{"compound": "FeCo4", "space_group": "I4/mmm", "method": "EAM (force field)", "remark": "without LO-TO splitting", "highest phonon wavenumber at q = 0 (without LO–TO splitting) [cm^-1]": 293}
{"compound": "O4TiW", "space_group": "I-4m2", "method": "PET-OMAD-S (machine-learned potential)", "remark": "without LO-TO splitting", "highest phonon wavenumber at q = 0 (without LO–TO splitting) [cm^-1]": 653}
{"compound": "CoCu", "space_group": "P-3m1", "method": "PBE", "remark": "without LO-TO splitting", "highest phonon wavenumber at q = 0 (without LO–TO splitting) [cm^-1]": 302}
{"compound": "CuTi", "space_group": "P-6m2", "method": "EAM (force field)", "remark": "doubtful: it relaxed to a cell whose proportions differ from the given one's by over 8%; without LO-TO splitting", "highest phonon wavenumber at q = 0 (without LO–TO splitting) [cm^-1]": 282}
{"compound": "N5Nb2Ti3", "space_group": "I4/mmm", "method": "PET-OMAD-S (machine-learned potential)", "remark": "without LO-TO splitting", "highest phonon wavenumber at q = 0 (without LO–TO splitting) [cm^-1]": 618}
{"compound": "AgAl2Co", "space_group": "P4/mmm", "method": "PBE", "remark": "without LO-TO splitting", "highest phonon wavenumber at q = 0 (without LO–TO splitting) [cm^-1]": 340}
{"compound": "Al2InMgSi2", "space_group": "Pmn21", "method": "PET-MAD-S 1.6 (machine-learned potential)", "remark": "without LO-TO splitting", "highest phonon wavenumber at q = 0 (without LO–TO splitting) [cm^-1]": 356}
{"compound": "Sb4SSeTe4", "space_group": "Pm", "method": "PET-OMat-S+D3(BJ) (machine-learned potential)", "remark": "without LO-TO splitting", "highest phonon wavenumber at q = 0 (without LO–TO splitting) [cm^-1]": 205}
{"compound": "AsIn5P4", "space_group": "R3m", "method": "PBE", "remark": "without LO-TO splitting", "highest phonon wavenumber at q = 0 (without LO–TO splitting) [cm^-1]": 315}
{"compound": "CdMgO4Zn2", "space_group": "P3m1", "method": "MACE-MPA-0 (machine-learned potential)", "remark": "without LO-TO splitting", "highest phonon wavenumber at q = 0 (without LO–TO splitting) [cm^-1]": 552}
{"compound": "CoCu2", "space_group": "I4/mmm", "method": "PBE", "remark": "without LO-TO splitting", "highest phonon wavenumber at q = 0 (without LO–TO splitting) [cm^-1]": 234}
{"compound": "O6SnSr2Zr", "space_group": "I4/m", "method": "MACE-MPA-0+D3(BJ) (machine-learned potential)", "remark": "without LO-TO splitting", "highest phonon wavenumber at q = 0 (without LO–TO splitting) [cm^-1]": 749}
{"compound": "Ge2NiTi", "space_group": "Pmn21", "method": "PET-OMat-S (machine-learned potential)", "remark": "without LO-TO splitting", "highest phonon wavenumber at q = 0 (without LO–TO splitting) [cm^-1]": 294}
{"compound": "Si4VW", "space_group": "Cmmm", "method": "PET-OMat-S (machine-learned potential)", "remark": "without LO-TO splitting", "highest phonon wavenumber at q = 0 (without LO–TO splitting) [cm^-1]": 417}
{"compound": "Hf3S5Se3Zr", "space_group": "Pm", "method": "PET-MAD-S 1.6+D3(BJ) (machine-learned potential)", "remark": "without LO-TO splitting", "highest phonon wavenumber at q = 0 (without LO–TO splitting) [cm^-1]": 318}
{"compound": "Fe5PtNi4", "space_group": "Pmmm", "method": "MACE-MPA-0 (machine-learned potential)", "remark": "without LO-TO splitting", "highest phonon wavenumber at q = 0 (without LO–TO splitting) [cm^-1]": 245}
{"compound": "Al4CuTi", "space_group": "Amm2", "method": "EAM (force field)", "remark": "without LO-TO splitting", "highest phonon wavenumber at q = 0 (without LO–TO splitting) [cm^-1]": 297}
{"compound": "AuCoGe2Ti2", "space_group": "Pmn21", "method": "PBEsol", "remark": "without LO-TO splitting", "highest phonon wavenumber at q = 0 (without LO–TO splitting) [cm^-1]": 295}
{"compound": "C5HfTa4", "space_group": "C2/m", "method": "PET-OMAD-S (machine-learned potential)", "remark": "without LO-TO splitting", "highest phonon wavenumber at q = 0 (without LO–TO splitting) [cm^-1]": 674}
{"compound": "GeIrPd", "space_group": "P4/nmm", "method": "PET-MAD-S 1.6 (machine-learned potential)", "remark": "without LO-TO splitting", "highest phonon wavenumber at q = 0 (without LO–TO splitting) [cm^-1]": 297}
{"compound": "GeSiW", "space_group": "Cmmm", "method": "MACE-MPA-0 (machine-learned potential)", "remark": "without LO-TO splitting", "highest phonon wavenumber at q = 0 (without LO–TO splitting) [cm^-1]": 381}
{"compound": "WMoSi4", "space_group": "Cmmm", "method": "PET-MAD-S 1.6 (machine-learned potential)", "remark": "without LO-TO splitting", "highest phonon wavenumber at q = 0 (without LO–TO splitting) [cm^-1]": 438}
{"compound": "CN5Ti6", "space_group": "Cmmm", "method": "PBE", "remark": "without LO-TO splitting", "highest phonon wavenumber at q = 0 (without LO–TO splitting) [cm^-1]": 628}
{"compound": "S2Se2TeZn5", "space_group": "I-4m2", "method": "PET-OMat-S (machine-learned potential)", "remark": "without LO-TO splitting", "highest phonon wavenumber at q = 0 (without LO–TO splitting) [cm^-1]": 289}
{"compound": "Cd2Zn3S3Se2", "space_group": "R3m", "method": "PET-OMat-S (machine-learned potential)", "remark": "without LO-TO splitting", "highest phonon wavenumber at q = 0 (without LO–TO splitting) [cm^-1]": 310}
{"compound": "ZnSiO3", "space_group": "C2/m", "method": "MACE-MPA-0 (machine-learned potential)", "remark": "without LO-TO splitting", "highest phonon wavenumber at q = 0 (without LO–TO splitting) [cm^-1]": 868}
{"compound": "GeSiTi2", "space_group": "C2/m", "method": "PBEsol", "remark": "without LO-TO splitting", "highest phonon wavenumber at q = 0 (without LO–TO splitting) [cm^-1]": 360}
{"compound": "In4NP2As", "space_group": "R3m", "method": "PET-OMat-S (machine-learned potential)", "remark": "without LO-TO splitting", "highest phonon wavenumber at q = 0 (without LO–TO splitting) [cm^-1]": 477}
{"compound": "Ge2Si2TiZr", "space_group": "C2", "method": "PET-MAD-S 1.6 (machine-learned potential)", "remark": "without LO-TO splitting", "highest phonon wavenumber at q = 0 (without LO–TO splitting) [cm^-1]": 354}
{"compound": "IrPtGe2", "space_group": "Pmc21", "method": "PET-MAD-S 1.6 (machine-learned potential)", "remark": "without LO-TO splitting", "highest phonon wavenumber at q = 0 (without LO–TO splitting) [cm^-1]": 248}
{"compound": "Pb3Sn2Se2Te3", "space_group": "Imm2", "method": "PET-OMat-S (machine-learned potential)", "remark": "without LO-TO splitting", "highest phonon wavenumber at q = 0 (without LO–TO splitting) [cm^-1]": 132}
{"compound": "Al4CuRu", "space_group": "I422", "method": "PBE", "remark": "without LO-TO splitting", "highest phonon wavenumber at q = 0 (without LO–TO splitting) [cm^-1]": 355}